{"formula": "Al3NiPt", "sg": "P3m1", "xc": "MACE-MPA-0 (machine-learned potential)", "Al3Ni2–Al3Pt2 mixing energy (P-3m1 endmembers as reference) [meV/atom]": 11.96}
{"formula": "YZn2Ge2", "sg": "Cmcm, No. 63", "case": "(001) facet, 7.9 Å film", "xc": "GGA-PBEsol", "work function φ [eV]": 4.0}
{"formula": "SrSc4Zn5", "sg": "P4/mmm, No. 123", "case": "(101) facet, 10.0 Å film", "xc": "HSE", "computed energy band gap [eV]": 0.0}
{"formula": "InGa3Se4", "sg": "P2/m", "case": "sheet, 1 layer", "xc": "r²SCAN+D3(BJ)", "computed Eg (direct) [eV]": 2.369}
{"formula": "Zr3CN2", "sg": "P-6m2, No. 187", "xc": "HSE", "electronic density of states near the Fermi level (within about 0.4 eV) [states/eV per atom]": 0.210}
{"formula": "Mg3Zn5S5Te3", "sg": "P3m1, No. 156", "case": "substitutional Sb impurity at the S site (SbS) (site 5 of 5), 1 in 15", "xc": "r²SCAN", "remark": "doubtful: the moment doesn't fit the electron count, so bands are partly filled on this k-mesh", "total spin moment per cell [Bohr magnetons]": 0.750, "largest local spin magnetic moment μ_spin [Bohr magnetons]": 0.186}
{"formula": "ZrTa5Mo6", "sg": "Immm, No. 71", "case": "(001) facet, 6.8 Å film", "xc": "r²SCAN+D3(BJ)+SOC", "remark": "doubtful: it includes the strain energy of another functional's geometry", "γ_surf [J m-2]": 3.4}
{"formula": "CaZn2Sb2", "sg": "Amm2", "case": "(010) surface, 12.9 Å film", "xc": "LDA", "work function φ [eV]": 4.3}
{"formula": "IrRhCoCu", "sg": "P3m1, No. 156", "case": "(11-20) facet, 5.3 Å film", "xc": "optB88-vdW", "remark": "doubtful: it includes the strain energy of another functional's geometry", "γ_surf [J m-2]": 2.9}
{"formula": "Sc3As2Te", "sg": "P63/mmc, No. 194", "case": "substitutional P impurity at the Te site (PTe), 1 in 8", "xc": "GGA-PBEsol", "substitutional energy [eV]": 0.1}
{"formula": "Sc2Cu2Zn", "sg": "P4/mbm, No. 127", "case": "(100) facet, 10.5 Å film", "xc": "GGA-PBEsol", "electronic density of states near the Fermi level (within about 0.2 eV) [states/eV per atom]": 0.850}
{"formula": "ZrTiPt2Si2", "sg": "Pmc21, No. 26", "xc": "MACE-MPA-0 (machine-learned potential)", "average volume per atom [Å³ per atom]": 16}